compound  space group  theory  result
Ti4RhPd  Cmmm  DFT-r2SCAN  states at the Fermi level per eV per atom of its element (Ti 3d) 0.62; states at the Fermi level per eV per atom of its element (Rh 4d) 0.37; states at the Fermi level per eV per atom of its element (Pd 4d) 0.35
Cr32N3  P2/m  DFT-r2SCAN  states at the Fermi level per eV per atom of its element (Cr 3d) 0.36; states at the Fermi level per eV per atom of its element (N 2p) 0.072